{"formula": "4H-SiC", "sg": "P63mc", "case": "N on Si's site next to a vacancy of Si, in the lowest form on its migration path", "xc": "hybrid DFT (HSE06)", "remark": "the supercell may bias an open shell's anisotropy; not checked against measurements", "minimum eigenvalue of the elastic dipole tensor P(q = -2), electron chemical potential at the VBM (positive for a defect that expands the host) [eV]": -21.3, "middle of the three eigenvalues of the elastic dipole P, charge state q = -2, Fermi level pinned at the VBM, P > 0 for expansion [eV]": -9.9, "elastic dipole tensor, max. principal value (q = -2, EF at VBM, > 0 for expansion) [eV]": -6.7}
{"formula": "α-quartz SiO2", "case": "Se substitutional on O (SeO), in its lowest form at each charge", "xc": "hybrid DFT (HSE06)", "remark": "the supercell may bias an open shell's anisotropy; not checked against measurements", "minimum eigenvalue of the elastic dipole tensor P(q = +1), electron chemical potential at the VBM (positive for a defect that expands the host) [eV]": 0.1, "middle of the three eigenvalues of the elastic dipole P, charge state q = +1, Fermi level pinned at the VBM, P > 0 for expansion [eV]": 2.3, "elastic dipole tensor, max. principal value (q = +1, EF at VBM, > 0 for expansion) [eV]": 9.3}